- Mn3GeP4 (Cm, No. 8): r2SCAN magnetic moment per atom 0.0 μB/atom
- Li2YbGeTe4 (I-42m, No. 121): r2SCAN+rVV10 (remark: the magnetic order is undecided) magnetic moment per atom 0.0 μB/atom
- SrLa2ZnO5 (P4/ncc, No. 130): r2SCAN magnetic moment per atom 0.0 μB/atom
- InGe3N5 (Pc, No. 7): r2SCAN magnetic moment per atom 0.0 μB/atom
- InNbWN4 (R3): r2SCAN magnetic moment per atom 0.0 μB/atom
- ZnPdV2O6 (C2/m, No. 12): r2SCAN+U (remark: the magnetic order is undecided) magnetic moment per atom 0.2 μB/atom
- MoRu3 (P6_3/mmc, No. 194): r2SCAN magnetic moment per atom 0.0 μB/atom
- BaU2O6 (Pbcn, No. 60): r2SCAN+U magnetic moment per atom 0.0 μB/atom
- Sr2GaTaO6 (I4/m): r2SCAN magnetic moment per atom 0.0 μB/atom
- PdOsS3 (P-1, No. 2): r2SCAN+rVV10 magnetic moment per atom 0.0 μB/atom
- Cs4GeO3(NH2)2 (P2_1/c, No. 14): r2SCAN magnetic moment per atom 0.0 μB/atom
- YPtCrO5 (P212121): r2SCAN+U magnetic moment per atom 0.0 μB/atom
- Zn2Co3IrS8 (P4332): r2SCAN magnetic moment per atom 0.0 μB/atom
- ScMoO2 (P2/c, No. 13): r2SCAN magnetic moment per atom 0.0 μB/atom
- ZnBe3MoN4 (R3m, No. 160): r2SCAN magnetic moment per atom 0.0 μB/atom
- ScMgAsTe (Pnma, No. 62): r2SCAN+rVV10 magnetic moment per atom 0.0 μB/atom